Task: estimate the PBEsol result for MoFeNi2P2 (space group Amm2) (-2% biaxial strain in the (001) plane).
Answer: volume 11 Å³ per atom